Simulation summary

At the r2SCAN meta-GGA level, NiPtGe2 (Pmn21) shows a formation enthalpy of -0.35 eV/atom.
According to r2SCAN+rVV10, SnGe7 (P-43m) has a formation enthalpy of 0.03 eV/atom.
At the r2SCAN meta-GGA level, TiNi2Pd (P4/mmm) shows a formation enthalpy of -0.47 eV/atom.
At the r2SCAN meta-GGA level, Co2Ni2Cu5C (P3m1) shows a formation enthalpy of 0.07 eV/atom.